[r2SCAN+rVV10 on rescaled rev-vdW-DF2 geometries] H diffusion into the Ni/Si-terminated NiSi(010) surface, axes b < a < c, 1.7 H atoms/nm², from its most stable site up to 2.15 Å deep to that 2.15 to 4.3 Å deep (remark: not checked against measurements): overall ΔE‡ (no ZPE correction) = 0.32 eV
[HSE06 on r2SCAN geometries] amorphous Ga2O3, O atom (bonded to 3 Ga; 3.51 Å from the defect) at interstitial H (charge +1; as a hydroxyl; nearest metals Ga at 2.5 Å, Ga at 2.6 Å, Ga at 2.9 Å, Ga at 3.0 Å and Ga at 3.3 Å) (remark: such values missed their lab check; a learned potential made the glass): ¹⁷O C_Q = 4.01 MHz